Computed values

## YSc2N3 in P-3m1, Hf(Sc), 1 of 8 replaced
DFT (r2SCAN) results
lattice constant a: 3.277 Å
lattice constant c: 8.042 Å
mean distance from the doped site to its 6 nearest neighbours: 2.245 Å
change in volume per atom: -0.408 %

## CsCl-type RuSi, Zn(Ru), 1 of 16 replaced
DFT (r2SCAN) results
lattice constant a: 2.920 Å
mean distance from the doped site to its 8 nearest neighbours: 2.556 Å
change in volume per atom: 0.662 %

## AlNbO4 in P21212
hybrid DFT (HSE06) results
lattice constant a: 4.492 Å
lattice constant b: 4.928 Å
lattice constant c: 5.469 Å
density: 5.044 g/cm³
mean distance to the nearest neighbour: 1.912 Å
shortest distance between two atoms: 1.872 Å

## La2Ir5B4 in Fmmm
DFT (r2SCAN) results
lattice constant a: 5.558 Å
lattice constant b: 10.10 Å
lattice constant c: 11.35 Å

## TaSSe, two-dimensional (2D) nanosheet
DFT (r2SCAN) results
lattice constant a: 3.405 Å
height between the outermost atoms: 3.203 Å

## In2Al2AsSb3 in C2, Zn substituting for In, 1 in 8
DFT (r2SCAN) results
lattice constant a: 8.752 Å
lattice constant b: 12.46 Å
lattice constant c: 6.207 Å
mean distance from the doped site to its 4 nearest neighbours: 2.603 Å
change in volume per atom: -1.463 %

## CaRh2P2 in I4/mmm, Pt substituting for Rh, 1 in 10
DFT (r2SCAN) results
lattice constant a: 4.023 Å
lattice constant c: 9.676 Å
mean distance from the doped site to its 4 nearest neighbours: 2.461 Å
change in volume per atom: 0.513 %

## Al4CO4 in Cmc21, Au(Al) (site 3 of 3), 1 of 24 replaced
hybrid DFT (HSE06) results
lattice constant a: 5.772 Å
lattice constant b: 8.535 Å
lattice constant c: 9.162 Å
mean distance from the doped site to its 4 nearest neighbours: 2.152 Å
change in volume per atom: 1.185 %

## LiHg2InS4 in Pmn21
hybrid DFT (HSE06) results
lattice constant a: 8.246 Å
lattice constant b: 7.069 Å
lattice constant c: 6.691 Å
density: 5.545 g/cm³
mean distance to the nearest neighbour: 2.479 Å
mean distance from Li to its 4 nearest neighbours: 2.453 Å

## LaCrP2O8 in P-3
DFT (r2SCAN) results
lattice constant a: 4.886 Å
lattice constant c: 6.907 Å

## BeZnGe2N4 in I-4
DFT (r2SCAN) results
lattice constant a: 4.352 Å
lattice constant c: 8.648 Å

## cubic PdSe2, Co(Pd), 12.5% Co substitution
rev-vdW-DF2 results
lattice constant a: 6.172 Å
mean distance from the doped site to its 6 nearest neighbours: 2.421 Å
change in volume per atom: -2.608 %

## alpha-MoB2 in P6/mmm, C substituting for B, 1 in 16
DFT (r2SCAN) results
lattice constant a: 3.014 Å
lattice constant c: 3.353 Å
mean distance from the doped site to its 3 nearest neighbours: 1.634 Å
change in volume per atom: 0.403 %

## Mn5FeNi4 in P4/m
DFT (r2SCAN) results
lattice constant a: 6.499 Å
lattice constant c: 2.902 Å

## ordered TiTa0.5Nb0.5C2 in Pmmm, B(C) (next to 2 Ta and 4 Ti), 1 of 16 replaced
DFT (r2SCAN) results
lattice constant a: 3.124 Å
lattice constant b: 4.408 Å
lattice constant c: 6.249 Å
mean distance from the doped site to its 6 nearest neighbours: 2.232 Å
change in volume per atom: 0.589 %

## Sc2HfN2 in R-3m, Y(Sc), 1 of 14 replaced
DFT (r2SCAN) results
lattice constant a: 3.225 Å
lattice constant c: 23.90 Å
mean distance from the doped site to its 3 nearest neighbours: 2.357 Å
change in volume per atom: 1.282 %